Relaxed structures from a DFT study of Hf on In's site near the interface of amorphous HfO2 on amorphous In2O3

They can include metastable forms and reference structures, such as a clean host or a free molecule. Learned potentials proposed many of the starting structures, and made any amorphous part.

A periodic cell (Hf41In51O158, net moment 1 μB), relaxed in r2SCAN:
250
Lattice="11 0 0 0 11 0 0 0 26.2338" pbc="T T T"
Hf 7.715 8.135 0.219
O 5.836 9.47 0.242
Hf 5.558 5.499 0.315
O 9.524 7.149 0.264
O 10.982 4.575 0.397
O 3.871 6.468 0.511
In 9.836 0.233 0.643
O 1.061 0.838 0.556
In 1.794 5.7 0.598
O 7.731 0.864 0.739
O 2.713 3.685 0.982
O 2.787 9.688 1.103
In 5.726 0.346 1.387
In 0.755 2.912 1.402
In 4.309 8.301 1.417
O 3.778 1.28 1.585
O 6.476 7.183 1.615
O 8.662 9.339 1.661
O 9.896 1.997 1.888
In 10.726 8.336 1.894
In 7.92 2.881 2.037
O 5.571 4.616 2.087
O 1.521 7.268 2.075
In 2.119 0.16 2.447
O 6.097 2.025 2.629
In 4.189 3.077 2.692
O 1.001 4.769 2.881
O 8.228 4.734 3.043
O 0.184 10.207 3.045
O 5.613 10.171 3.217
O 1.359 1.965 3.279
In 7.494 9.219 3.345
In 6.45 5.968 3.447
O 4.27 7.49 3.394
In 10.136 5.358 3.592
O 10.056 7.482 3.75
In 2.36 6.451 3.786
In 10.279 1.449 3.923
O 8.241 2.014 4.084
O 3.5 4.52 4.162
O 7.169 7.592 4.481
O 2.664 10.57 4.495
In 6.326 0.966 4.573
O 4.341 2.005 4.647
In 1.58 3.611 4.642
O 10.43 3.446 4.785
In 4.222 9.055 4.841
In 0.767 9.586 5.015
O 7.879 10.46 4.957
O 2.228 8.059 5.267
O 6.385 5.029 5.41
In 8.256 3.621 5.467
O 9.207 5.513 5.641
O 1.293 5.595 5.558
O 10.709 0.482 5.699
In 8.951 7.544 5.652
In 4.777 3.72 5.821
In 3.194 0.872 6.137
O 6.685 2.406 6.228
O 5.082 10.689 6.169
O 1.841 2.569 6.43
O 10.355 8.917 6.486
O 4.593 7.912 6.636
In 8.983 10.578 6.681
In 10.758 4.928 6.938
In 2.61 6.746 6.985
In 6 6.347 7.141
O 7.553 7.905 7.175
O 4.157 5.198 7.254
In 0.327 1.612 7.524
O 4.207 2.338 7.482
O 9.652 3.12 7.455
O 1.874 10.913 7.638
In 6.011 1.391 7.9
In 5.702 9.344 7.858
O 1.521 5.012 8.145
O 7.397 10.771 8.117
O 10.018 6.414 8.257
O 10.108 0.153 8.43
In 2.964 3.636 8.537
O 7.284 5.157 8.626
O 1.66 7.712 8.559
In 0.397 9.341 8.563
O 4.711 10.967 9.045
In 8.25 7.2 9.068
O 5.935 7.668 9.114
In 8.712 3.545 9.325
O 1.497 2.184 9.372
In 2.667 0.372 9.627
O 6.643 2.406 9.638
In 0.619 6.116 9.645
O 9.584 8.86 9.679
In 8.618 10.809 10.003
O 10.394 4.433 10.134
O 4.032 4.188 10.2
In 6.022 4.494 10.175
O 1.348 10.002 10.464
O 9.289 1.858 10.738
In 5.571 0.839 10.888
O 6.652 10.022 10.933
In 0.387 2.894 11.085
O 7.924 7.341 11.173
O 3.558 7.413 11.25
In 5.644 8.019 11.157
O 3.602 1.151 11.386
O 7.794 4.252 11.406
O 0.489 7.116 11.442
O 1.694 4.631 11.639
O 5.73 5.912 11.723
In 9.724 8.263 11.785
In 2.002 8.598 11.856
In 3.656 5.409 11.97
O 9.057 10.28 12.052
O 6.872 1.224 12.447
Hf 8.299 2.626 12.477
O 0.933 1.602 12.747
In 7.642 5.954 12.739
O 10.167 3.666 12.926
In 0.208 5.489 12.927
In 3.01 2.284 13.067
O 4.495 3.687 13.129
O 5.856 8.608 13.207
In 7.208 10.214 13.202
O 0.226 9.03 13.283
In 10.527 10.984 13.299
O 9.512 6.795 13.393
O 3.14 9.073 13.546
O 9.255 1.557 14
O 7.242 3.409 14.13
O 3.997 6.071 14.174
O 1.605 3.888 14.267
O 3.646 1.02 14.603
Hf 0.124 2.635 14.634
O 6.76 5.944 14.605
O 0.787 6.412 14.728
Hf 4.521 8.087 14.725
O 8.75 9.27 14.662
Hf 5.407 4.297 14.82
In 2.254 10.425 14.824
O 6.895 0.333 15.112
O 0.499 0.532 15.13
Hf 10.454 8.015 15.12
Hf 2.437 5.499 15.527
Hf 7.944 2.178 15.651
O 9.67 3.604 15.674
O 1.214 8.819 15.715
O 6.184 8.397 15.84
O 3.612 3.854 15.933
O 3.877 9.749 16.076
Hf 4.923 0.61 16.187
O 5.915 2.602 16.241
O 9.245 6.519 16.268
O 3.344 7.177 16.337
Hf 7.161 6.816 16.46
Hf 8.085 10.04 16.464
O 9.139 0.805 16.584
O 0.893 2.426 16.617
O 5.701 5.353 16.726
O 10.055 9.358 16.888
Hf 9.397 4.731 17.302
Hf 0.092 0.743 17.412
O 1.743 5.045 17.367
Hf 2.273 8.51 17.395
O 8.037 3.215 17.497
O 6.267 10.716 17.459
O 3.667 1.162 17.619
Hf 2.577 3.114 17.653
O 7.847 8.358 17.753
O 1.533 10.406 17.87
Hf 6.246 3.984 18.02
O 0.666 7.476 18.129
O 7.662 5.607 18.253
O 4.409 3.422 18.558
O 10.617 4.443 18.79
Hf 9.922 8.609 18.807
O 8.493 10.365 18.811
O 10.087 1.546 19.034
O 1.507 1.66 18.957
Hf 6.58 9.668 19.113
O 3.184 9.038 19.199
Hf 2.936 0.143 19.378
Hf 1.216 5.817 19.374
O 5.848 7.831 19.368
O 2.14 3.884 19.632
O 3.152 6.273 19.559
O 9.067 7.181 19.898
O 4.979 10.717 19.898
Hf 0.249 2.914 20.136
O 6.137 4.459 20.087
Hf 7.153 6.394 20.225
O 10.517 9.884 20.236
Hf 8.949 0.581 20.426
Hf 4.102 3.646 20.531
Hf 4.037 7.661 20.514
O 7.216 1.781 20.586
O 0.521 7.4 20.649
O 3.672 1.685 20.786
O 7.198 10.22 21.047
O 0.299 4.892 21.18
O 1.94 10.731 21.206
O 9.594 2.465 21.339
O 8.444 5.112 21.282
Hf 5.64 0.755 21.54
O 5.489 6.644 21.51
Hf 0.861 9.078 21.73
Hf 7.462 3.469 21.83
Hf 9.913 6.511 21.838
O 1.103 2.449 21.987
O 3.209 4.709 21.972
O 7.811 7.572 21.987
O 2.795 8.042 22.048
O 5.386 2.829 22.145
O 9.338 0.099 22.368
O 10.022 8.506 22.632
O 4.266 10.902 22.72
Hf 2.487 1.046 22.817
Hf 8.054 9.539 22.879
Hf 1.331 4.427 23.021
O 6.472 4.767 23.185
O 0.653 6.436 23.207
Hf 10.242 1.762 23.287
Hf 6.508 6.786 23.386
O 6.793 0.302 23.5
O 8.222 2.751 23.507
Hf 4.451 4.387 23.614
O 6.164 8.816 23.622
O 0.827 0.574 23.818
O 3.003 2.809 23.805
O 1.164 9.016 23.817
O 9.21 6.264 23.885
O 10.763 3.634 23.997
O 4.584 6.421 23.981
Hf 2.635 7.293 24.018
O 2.516 5.213 24.494
Hf 5.039 10.287 24.535
Hf 10.478 7.857 24.685
O 8.581 8.991 24.789
O 3.152 0.423 24.857
O 3.53 8.905 24.909
O 9.371 1.093 25.016
Hf 7.445 1.753 25.105
In 9.402 4.733 25.315
O 6.911 6.537 25.415
O 4.988 3.876 25.504
Hf 1.785 10.091 25.549
O 5.495 1.119 25.57
O 1.278 7.348 25.603
In 3.549 2.239 25.873
O 7.851 3.575 26.171
O 10.88 9.49 26.231

A periodic cell (Hf41In51O158, charge +1), relaxed in r2SCAN:
250
Lattice="11 0 0 0 11 0 0 0 26.2338" pbc="T T T"
O 10.878 9.491 0.008
Hf 7.717 8.131 0.218
Hf 5.586 5.472 0.323
O 9.525 7.154 0.277
O 5.827 9.461 0.268
O 10.975 4.574 0.41
O 3.891 6.435 0.518
In 9.829 0.231 0.64
O 1.057 0.835 0.568
In 1.803 5.686 0.56
O 7.723 0.873 0.749
O 2.71 3.676 0.993
O 2.778 9.678 1.113
In 5.719 0.338 1.395
In 0.752 2.908 1.408
In 4.292 8.282 1.389
O 3.774 1.272 1.595
O 6.505 7.162 1.628
O 8.661 9.347 1.667
O 9.897 1.989 1.897
In 10.729 8.323 1.887
In 7.914 2.855 2.038
O 5.577 4.6 2.104
O 1.52 7.242 2.065
In 2.114 0.153 2.449
O 6.089 2.013 2.648
In 4.183 3.068 2.696
O 0.992 4.752 2.897
O 8.212 4.68 3.128
O 0.192 10.185 3.061
O 5.62 10.172 3.246
O 1.358 1.954 3.292
In 7.496 9.202 3.341
O 4.272 7.484 3.382
In 6.43 5.97 3.454
In 10.136 5.35 3.601
O 10.04 7.468 3.743
In 2.359 6.434 3.774
In 10.285 1.435 3.927
O 8.243 1.963 4.084
O 3.493 4.515 4.167
O 7.161 7.587 4.49
O 2.671 10.559 4.506
In 6.326 0.947 4.577
O 4.333 2.002 4.656
In 1.569 3.603 4.652
O 10.418 3.431 4.796
In 4.23 9.047 4.831
In 0.778 9.574 5.022
O 7.877 10.422 4.975
O 2.235 8.041 5.258
In 8.235 3.632 5.398
O 6.367 5.038 5.418
O 1.278 5.587 5.56
In 8.946 7.536 5.649
O 10.718 0.468 5.703
O 9.204 5.507 5.657
In 4.771 3.718 5.821
In 3.193 0.869 6.138
O 6.685 2.413 6.213
O 5.09 10.698 6.178
O 1.838 2.56 6.438
O 10.36 8.901 6.481
O 4.6 7.92 6.628
In 8.994 10.568 6.68
In 10.744 4.912 6.953
In 2.6 6.732 6.977
In 5.995 6.349 7.149
O 7.561 7.896 7.182
O 4.152 5.202 7.251
In 0.326 1.602 7.531
O 4.207 2.34 7.481
O 9.664 3.097 7.47
O 1.879 10.903 7.632
In 6.011 1.387 7.879
In 5.712 9.343 7.856
O 1.522 4.999 8.139
O 7.402 10.774 8.103
O 10.032 6.407 8.273
O 10.113 0.133 8.426
In 2.959 3.625 8.541
O 7.277 5.152 8.622
O 1.661 7.694 8.552
In 0.395 9.316 8.571
O 4.713 10.966 9.03
In 8.259 7.183 9.07
O 5.926 7.664 9.104
In 8.704 3.526 9.322
O 1.498 2.17 9.372
In 2.669 0.359 9.621
O 6.641 2.399 9.617
In 0.639 6.085 9.664
O 9.579 8.855 9.675
In 8.619 10.802 10.002
O 10.392 4.407 10.114
O 4.031 4.178 10.196
In 6.019 4.486 10.175
O 1.359 9.983 10.448
O 9.275 1.844 10.724
In 5.574 0.828 10.875
O 6.66 10.018 10.901
In 0.381 2.884 11.089
O 7.92 7.331 11.165
O 3.553 7.409 11.242
In 5.642 8.011 11.15
O 3.608 1.145 11.369
O 7.792 4.242 11.39
O 0.477 7.119 11.435
O 1.678 4.659 11.595
O 5.727 5.906 11.715
In 9.716 8.259 11.787
In 1.997 8.59 11.863
In 3.651 5.406 11.971
O 9.056 10.278 12.045
O 6.868 1.215 12.433
Hf 8.294 2.621 12.476
O 0.934 1.595 12.742
In 7.637 5.945 12.737
O 10.165 3.662 12.908
In 0.206 5.488 12.929
In 3.012 2.267 13.061
O 4.484 3.683 13.118
O 5.854 8.615 13.188
In 7.207 10.214 13.203
O 0.23 9.024 13.275
In 10.5 10.962 13.338
O 9.504 6.791 13.388
O 3.144 9.075 13.541
O 9.254 1.56 13.995
O 7.237 3.405 14.116
O 1.599 3.899 14.241
O 3.994 6.072 14.164
O 3.65 1.014 14.595
Hf 0.126 2.637 14.628
O 6.752 5.94 14.598
O 8.772 9.3 14.643
O 0.784 6.414 14.725
Hf 4.522 8.09 14.722
Hf 5.401 4.294 14.816
In 2.256 10.424 14.825
O 6.896 0.335 15.106
O 0.504 0.537 15.131
Hf 10.454 8.013 15.124
Hf 2.436 5.503 15.524
Hf 7.945 2.179 15.65
O 9.668 3.607 15.663
O 1.212 8.821 15.711
O 6.203 8.405 15.814
O 3.604 3.854 15.923
O 3.883 9.748 16.07
Hf 4.923 0.611 16.188
O 5.914 2.604 16.234
O 9.237 6.518 16.26
O 3.345 7.182 16.328
Hf 7.158 6.816 16.458
Hf 8.083 10.039 16.463
O 9.14 0.805 16.58
O 0.891 2.436 16.609
O 5.698 5.352 16.72
O 10.045 9.341 16.882
Hf 9.396 4.73 17.298
Hf 0.093 0.755 17.415
O 1.745 5.05 17.364
Hf 2.269 8.511 17.394
O 8.037 3.216 17.492
O 6.268 10.718 17.457
O 3.663 1.164 17.614
Hf 2.575 3.119 17.654
O 7.835 8.358 17.751
O 1.526 10.409 17.866
Hf 6.245 3.985 18.019
O 0.664 7.477 18.125
O 7.661 5.607 18.25
O 4.405 3.427 18.555
O 10.615 4.445 18.787
Hf 9.92 8.61 18.81
O 8.493 10.364 18.811
O 10.082 1.551 19.037
O 1.502 1.666 18.951
Hf 6.578 9.671 19.114
O 3.18 9.042 19.195
Hf 2.932 0.146 19.375
Hf 1.212 5.82 19.373
O 5.844 7.835 19.368
O 2.136 3.886 19.634
O 3.149 6.274 19.559
O 9.061 7.185 19.901
O 4.975 10.722 19.896
Hf 0.243 2.918 20.138
O 6.135 4.461 20.086
Hf 7.149 6.395 20.224
O 10.514 9.888 20.238
Hf 8.946 0.582 20.428
Hf 4.098 3.654 20.529
Hf 4.033 7.666 20.509
O 7.213 1.784 20.592
O 0.514 7.403 20.646
O 3.672 1.689 20.783
O 7.194 10.223 21.051
O 0.293 4.894 21.183
O 1.937 10.736 21.206
O 9.589 2.467 21.345
O 8.438 5.116 21.286
Hf 5.633 0.761 21.535
O 5.483 6.645 21.507
Hf 0.856 9.082 21.727
Hf 7.458 3.473 21.835
Hf 9.909 6.513 21.839
O 1.099 2.45 21.99
O 3.203 4.709 21.979
O 7.806 7.573 21.994
O 2.792 8.051 22.044
O 5.381 2.835 22.148
O 9.334 0.101 22.372
O 10.019 8.506 22.634
O 4.265 10.907 22.726
Hf 2.48 1.047 22.819
Hf 8.052 9.54 22.882
Hf 1.328 4.428 23.021
O 6.466 4.77 23.195
O 0.659 6.441 23.205
Hf 10.239 1.762 23.289
Hf 6.49 6.791 23.382
O 6.792 0.309 23.513
O 8.22 2.767 23.521
Hf 4.447 4.384 23.617
O 6.164 8.821 23.635
O 0.823 0.577 23.825
O 2.999 2.808 23.811
O 1.162 9.021 23.817
O 9.222 6.262 23.896
O 10.767 3.631 24.006
O 4.568 6.421 23.969
Hf 2.63 7.296 24.007
O 2.505 5.213 24.509
Hf 5.034 10.29 24.536
Hf 10.476 7.856 24.684
O 8.585 8.994 24.796
O 3.147 0.419 24.863
O 3.528 8.899 24.921
O 9.362 1.1 25.024
Hf 7.436 1.752 25.102
In 9.401 4.718 25.311
O 6.903 6.544 25.413
O 4.986 3.866 25.509
Hf 1.781 10.085 25.549
O 5.489 1.113 25.584
O 1.279 7.357 25.605
In 3.543 2.234 25.876
O 7.833 3.591 26.192

A periodic cell (Hf41In51O158, charge +1), relaxed in HSE06:
250
Lattice="11 0 0 0 11 0 0 0 26.2338" pbc="T T T"
O 10.87 9.494 0.021
Hf 7.718 8.113 0.246
Hf 5.572 5.497 0.34
O 9.521 7.172 0.31
O 5.778 9.45 0.307
O 10.979 4.538 0.397
O 3.87 6.441 0.518
O 1.035 0.851 0.575
In 1.788 5.66 0.558
In 9.823 0.227 0.65
O 7.723 0.855 0.752
O 2.701 3.664 0.996
O 2.723 9.705 1.107
In 5.714 0.342 1.409
In 0.744 2.897 1.418
In 4.202 8.298 1.354
O 3.772 1.281 1.611
O 6.525 7.099 1.612
O 8.638 9.346 1.692
O 9.893 1.964 1.926
In 10.735 8.318 1.894
In 7.924 2.835 2.033
O 5.567 4.613 2.12
O 1.509 7.207 2.057
In 2.095 0.166 2.454
O 6.098 2.022 2.641
In 4.194 3.079 2.696
O 0.968 4.729 2.898
O 8.232 4.659 3.132
O 0.217 10.148 3.066
O 1.336 1.954 3.303
O 4.223 7.577 3.35
O 5.638 10.229 3.281
In 6.497 5.963 3.435
In 7.493 9.258 3.37
In 10.145 5.351 3.611
O 10.061 7.446 3.74
In 2.361 6.455 3.77
In 10.278 1.48 3.966
O 8.239 1.991 4.096
O 3.475 4.536 4.154
O 7.204 7.596 4.447
O 2.663 10.588 4.526
In 6.321 0.983 4.59
In 1.573 3.615 4.644
O 4.342 2.05 4.66
O 10.419 3.45 4.841
In 4.211 9.086 4.828
In 0.778 9.591 5.025
O 7.87 10.462 4.998
O 2.227 8.053 5.257
In 8.203 3.671 5.367
O 6.355 5.075 5.408
O 1.281 5.596 5.552
In 8.958 7.537 5.636
O 10.712 0.479 5.709
O 9.198 5.511 5.654
In 4.761 3.766 5.815
In 3.199 0.908 6.142
O 6.685 2.454 6.215
O 5.077 10.749 6.184
O 1.83 2.563 6.42
O 10.349 8.917 6.458
O 4.613 7.98 6.617
In 9 10.576 6.686
In 10.749 4.902 6.928
In 2.584 6.753 6.961
In 5.985 6.398 7.146
O 4.148 5.263 7.223
O 7.573 7.883 7.163
In 0.339 1.615 7.545
O 4.212 2.402 7.474
O 9.722 3.115 7.54
O 1.89 10.947 7.655
In 6.014 1.438 7.883
In 5.701 9.4 7.854
O 1.516 5.015 8.139
O 7.402 10.809 8.092
O 10 6.367 8.262
O 10.121 0.139 8.425
In 2.962 3.663 8.55
O 1.622 7.711 8.51
O 7.274 5.174 8.642
In 0.417 9.365 8.584
O 4.721 0.017 9.025
In 8.258 7.207 9.054
O 5.937 7.728 9.089
O 1.516 2.201 9.384
In 8.745 3.587 9.353
In 2.688 0.399 9.637
O 6.632 2.417 9.629
In 0.603 6.124 9.623
O 9.599 8.864 9.665
In 8.623 10.811 9.999
O 4.047 4.24 10.17
In 6.034 4.49 10.181
O 10.413 4.454 10.192
O 1.415 9.987 10.437
O 9.284 1.87 10.715
In 5.594 0.849 10.877
O 6.675 10.045 10.879
In 0.412 2.909 11.104
O 7.938 7.346 11.146
In 5.654 8.027 11.138
O 3.574 7.424 11.252
O 3.637 1.18 11.37
O 7.798 4.25 11.406
O 0.497 7.124 11.412
O 1.716 4.637 11.657
O 5.744 5.927 11.697
In 9.732 8.265 11.771
In 2.01 8.591 11.856
In 3.672 5.42 11.965
O 9.072 10.28 12.037
O 6.895 1.211 12.429
Hf 8.316 2.623 12.48
O 0.947 1.599 12.734
In 7.645 5.968 12.717
O 10.181 3.664 12.927
In 0.212 5.492 12.906
In 3.026 2.278 13.074
O 4.492 3.693 13.112
O 5.85 8.652 13.165
In 7.224 10.22 13.196
O 0.228 9.029 13.257
In 10.515 10.965 13.329
O 9.516 6.793 13.356
O 3.132 9.088 13.532
O 9.268 1.551 13.992
O 7.246 3.379 14.123
O 4 6.077 14.157
O 1.619 3.875 14.268
O 3.653 1.015 14.598
Hf 0.136 2.632 14.627
O 6.772 5.92 14.576
O 8.774 9.287 14.638
O 0.787 6.404 14.703
Hf 4.516 8.095 14.706
Hf 5.419 4.288 14.808
In 2.265 10.425 14.827
O 6.907 0.323 15.107
O 0.519 0.534 15.117
Hf 10.457 8.005 15.108
Hf 2.443 5.496 15.511
Hf 7.956 2.164 15.653
O 9.672 3.58 15.678
O 1.207 8.825 15.702
O 6.198 8.378 15.788
O 3.627 3.863 15.927
O 3.886 9.748 16.058
Hf 4.932 0.606 16.187
O 5.925 2.592 16.236
O 9.235 6.496 16.249
O 3.334 7.191 16.306
Hf 7.164 6.805 16.443
Hf 8.092 10.024 16.458
O 9.154 0.785 16.581
O 0.903 2.426 16.611
O 5.719 5.338 16.7
O 10.032 9.294 16.88
Hf 9.393 4.716 17.298
Hf 0.103 0.76 17.418
O 1.758 5.044 17.356
Hf 2.262 8.511 17.385
O 8.035 3.207 17.493
O 6.276 10.704 17.451
O 3.669 1.152 17.613
Hf 2.586 3.118 17.646
O 7.816 8.348 17.743
O 1.52 10.402 17.872
Hf 6.247 3.978 18.012
O 0.667 7.47 18.124
O 7.658 5.597 18.247
O 4.414 3.412 18.56
O 10.623 4.435 18.778
Hf 9.918 8.595 18.818
O 8.5 10.342 18.816
O 1.513 1.664 18.948
O 10.095 1.534 19.043
Hf 6.582 9.662 19.11
O 3.188 9.043 19.177
Hf 2.936 0.141 19.376
Hf 1.213 5.812 19.364
O 5.845 7.834 19.386
O 2.145 3.883 19.626
O 3.137 6.289 19.557
O 9.035 7.19 19.912
O 4.984 10.711 19.904
Hf 0.252 2.909 20.136
O 6.136 4.449 20.084
Hf 7.141 6.385 20.234
O 10.511 9.877 20.246
Hf 8.957 0.561 20.437
Hf 4.105 3.636 20.531
Hf 4.024 7.673 20.507
O 7.225 1.772 20.619
O 0.484 7.398 20.634
O 3.678 1.672 20.791
O 7.202 10.212 21.054
O 0.293 4.879 21.172
O 1.939 10.721 21.211
O 8.435 5.105 21.29
O 9.612 2.432 21.35
Hf 5.645 0.745 21.541
O 5.468 6.644 21.502
Hf 0.846 9.068 21.733
Hf 7.446 3.47 21.849
Hf 9.906 6.503 21.845
O 1.113 2.441 21.986
O 3.208 4.688 21.975
O 7.798 7.546 22.025
O 2.774 8.055 22.039
O 5.384 2.824 22.146
O 9.336 0.077 22.382
O 10.009 8.483 22.644
O 4.271 10.912 22.74
Hf 2.495 1.049 22.811
Hf 8.046 9.524 22.894
Hf 1.333 4.418 23.004
O 6.448 4.774 23.189
O 0.686 6.436 23.166
Hf 10.244 1.74 23.289
Hf 6.441 6.8 23.385
O 6.792 0.298 23.526
O 8.225 2.757 23.526
Hf 4.433 4.38 23.628
O 6.146 8.828 23.634
O 0.84 0.565 23.825
O 3.01 2.8 23.816
O 1.136 9.006 23.831
O 9.279 6.226 23.927
O 10.781 3.604 23.992
O 4.534 6.423 23.962
Hf 2.596 7.29 24.008
O 2.499 5.2 24.496
Hf 5.017 10.287 24.552
Hf 10.46 7.843 24.701
O 8.567 8.965 24.803
O 3.153 0.436 24.874
O 3.491 8.912 24.928
O 9.369 1.083 25.027
Hf 7.444 1.729 25.106
In 9.422 4.656 25.291
O 6.878 6.554 25.402
O 4.988 3.876 25.52
Hf 1.751 10.125 25.53
O 5.495 1.103 25.599
O 1.248 7.306 25.598
In 3.559 2.241 25.886
O 7.87 3.555 26.196

A periodic cell (Hf41In51O158, net moment 1 μB), relaxed in HSE06:
250
Lattice="11 0 0 0 11 0 0 0 26.2338" pbc="T T T"
O 10.871 9.489 0.014
Hf 7.713 8.113 0.249
Hf 5.534 5.524 0.338
O 9.514 7.165 0.299
O 5.785 9.461 0.276
O 10.986 4.532 0.388
O 3.837 6.47 0.521
O 1.039 0.85 0.563
In 1.768 5.676 0.618
In 9.829 0.226 0.651
O 7.735 0.832 0.734
O 2.705 3.67 0.985
O 2.739 9.714 1.095
In 5.727 0.35 1.397
In 0.751 2.893 1.408
In 4.231 8.316 1.385
O 3.783 1.29 1.602
O 6.468 7.142 1.61
O 8.635 9.325 1.697
O 9.889 1.966 1.919
In 10.716 8.333 1.912
In 7.939 2.878 2.033
O 5.573 4.625 2.104
O 1.494 7.243 2.073
In 2.102 0.169 2.452
O 6.122 2.033 2.618
In 4.209 3.086 2.692
O 0.995 4.756 2.879
O 8.294 4.764 2.916
O 0.203 10.176 3.053
O 1.339 1.966 3.285
O 5.633 10.238 3.252
In 6.576 5.929 3.421
O 4.191 7.607 3.366
In 7.473 9.258 3.375
In 10.149 5.346 3.595
In 2.356 6.485 3.787
O 10.082 7.453 3.761
In 10.271 1.5 3.958
O 8.243 2.096 4.12
O 3.498 4.535 4.149
O 7.206 7.586 4.445
O 2.647 10.607 4.514
In 6.336 1.009 4.578
In 1.6 3.624 4.629
O 4.366 2.042 4.652
O 10.459 3.469 4.827
In 4.19 9.099 4.847
In 0.76 9.609 5.02
O 7.881 10.513 4.96
O 2.211 8.083 5.28
O 6.409 5.032 5.402
In 8.279 3.608 5.579
O 9.207 5.506 5.629
O 1.32 5.607 5.554
In 8.967 7.536 5.638
O 10.69 0.498 5.705
In 4.783 3.757 5.812
In 3.2 0.907 6.14
O 5.054 10.711 6.18
O 6.684 2.41 6.259
O 1.83 2.57 6.413
O 10.337 8.935 6.469
O 4.598 7.947 6.628
In 8.976 10.581 6.686
In 10.781 4.939 6.91
In 2.614 6.773 6.975
In 6.001 6.378 7.12
O 4.164 5.242 7.226
O 7.564 7.883 7.151
In 0.334 1.618 7.526
O 4.206 2.385 7.475
O 9.657 3.153 7.477
O 1.875 10.949 7.656
In 5.997 1.418 7.923
In 5.679 9.382 7.859
O 1.52 5.028 8.145
O 7.388 10.786 8.112
O 9.991 6.381 8.246
O 10.104 0.166 8.425
In 2.966 3.666 8.538
O 1.624 7.725 8.521
O 7.281 5.167 8.642
In 0.411 9.382 8.569
In 8.245 7.221 9.051
O 5.95 7.721 9.103
O 4.705 10.998 9.052
O 1.503 2.21 9.375
In 8.741 3.6 9.352
In 2.674 0.406 9.641
In 0.59 6.15 9.61
O 6.614 2.413 9.662
O 9.597 8.87 9.667
In 8.613 10.815 9.999
O 4.039 4.247 10.172
In 6.03 4.493 10.18
O 10.418 4.461 10.176
O 1.391 10.001 10.453
O 9.287 1.883 10.722
In 5.576 0.851 10.904
O 6.658 10.043 10.922
In 0.411 2.914 11.096
In 5.651 8.031 11.147
O 7.94 7.351 11.154
O 3.572 7.424 11.259
O 3.616 1.185 11.389
O 7.798 4.259 11.418
O 0.5 7.119 11.419
O 1.72 4.616 11.69
O 5.742 5.928 11.704
In 9.734 8.268 11.769
In 2.009 8.596 11.848
In 3.67 5.419 11.963
O 9.069 10.282 12.043
O 6.893 1.216 12.448
Hf 8.313 2.626 12.479
O 0.937 1.603 12.735
In 7.645 5.973 12.721
O 10.179 3.668 12.936
In 0.209 5.494 12.907
In 3.016 2.293 13.084
O 4.497 3.694 13.12
O 5.847 8.638 13.187
In 7.221 10.214 13.197
O 0.218 9.034 13.266
In 10.538 10.986 13.287
O 9.519 6.796 13.363
O 3.125 9.083 13.536
O 9.265 1.548 13.993
O 7.246 3.383 14.134
O 3.998 6.072 14.165
O 1.622 3.859 14.286
O 3.646 1.016 14.604
Hf 0.128 2.628 14.632
O 6.775 5.923 14.582
O 0.786 6.397 14.709
Hf 4.51 8.088 14.709
O 8.746 9.254 14.658
Hf 5.42 4.289 14.81
In 2.259 10.422 14.827
O 6.904 0.319 15.113
O 0.511 0.527 15.114
Hf 10.453 8.005 15.105
Hf 2.441 5.489 15.515
Hf 7.951 2.162 15.651
O 9.671 3.578 15.684
O 1.206 8.818 15.706
O 6.173 8.366 15.817
O 3.629 3.859 15.935
O 3.877 9.745 16.062
Hf 4.928 0.6 16.186
O 5.922 2.587 16.24
O 9.24 6.495 16.258
O 3.329 7.181 16.315
Hf 7.163 6.803 16.445
Hf 8.092 10.024 16.462
O 9.15 0.785 16.581
O 0.9 2.414 16.616
O 5.718 5.336 16.705
O 10.041 9.314 16.887
Hf 9.391 4.715 17.301
Hf 0.099 0.743 17.413
O 1.754 5.035 17.358
Hf 2.262 8.505 17.387
O 8.032 3.203 17.494
O 6.271 10.698 17.454
O 3.67 1.147 17.617
Hf 2.585 3.109 17.646
O 7.825 8.346 17.744
O 1.525 10.396 17.874
Hf 6.245 3.974 18.012
O 0.665 7.465 18.128
O 7.656 5.594 18.249
O 4.414 3.404 18.561
O 10.622 4.429 18.778
Hf 9.918 8.591 18.817
O 8.496 10.341 18.815
O 10.098 1.525 19.038
O 1.516 1.654 18.951
Hf 6.581 9.654 19.11
O 3.19 9.035 19.181
Hf 2.937 0.132 19.379
Hf 1.214 5.805 19.366
O 5.846 7.825 19.386
O 2.147 3.876 19.623
O 3.136 6.287 19.557
O 9.037 7.184 19.911
O 4.985 10.701 19.908
Hf 0.255 2.901 20.132
O 6.136 4.444 20.084
Hf 7.141 6.38 20.239
O 10.511 9.869 20.244
Hf 8.959 0.556 20.433
Hf 4.108 3.622 20.532
Hf 4.025 7.665 20.514
O 7.226 1.763 20.61
O 0.487 7.392 20.637
O 3.675 1.663 20.792
O 7.206 10.203 21.049
O 0.297 4.874 21.167
O 1.939 10.71 21.21
O 9.616 2.425 21.34
O 8.44 5.097 21.285
Hf 5.652 0.733 21.547
O 5.471 6.641 21.509
Hf 0.848 9.06 21.739
Hf 7.448 3.46 21.842
Hf 9.907 6.497 21.847
O 1.116 2.436 21.981
O 3.214 4.683 21.965
O 7.801 7.539 22.021
O 2.774 8.041 22.044
O 5.388 2.812 22.141
O 9.338 0.071 22.376
O 10.009 8.479 22.644
O 4.269 10.902 22.733
Hf 2.501 1.043 22.809
Hf 8.045 9.519 22.892
Hf 1.335 4.414 23.001
O 6.452 4.766 23.179
O 0.677 6.426 23.167
Hf 10.247 1.735 23.284
Hf 6.458 6.789 23.395
O 6.79 0.284 23.508
O 8.226 2.73 23.505
Hf 4.434 4.381 23.626
O 6.144 8.818 23.623
O 0.844 0.556 23.814
O 3.014 2.797 23.809
O 1.135 8.994 23.836
O 9.264 6.225 23.92
O 10.776 3.604 23.981
O 4.55 6.42 23.981
Hf 2.598 7.281 24.022
O 2.511 5.195 24.472
Hf 5.02 10.279 24.552
Hf 10.458 7.84 24.706
O 8.559 8.96 24.799
O 3.157 0.437 24.868
O 3.49 8.912 24.915
O 9.382 1.072 25.017
Hf 7.457 1.722 25.106
In 9.425 4.665 25.297
O 6.883 6.54 25.412
O 4.985 3.888 25.518
Hf 1.757 10.126 25.532
O 5.501 1.109 25.582
O 1.241 7.283 25.598
In 3.566 2.244 25.883
O 7.889 3.525 26.163
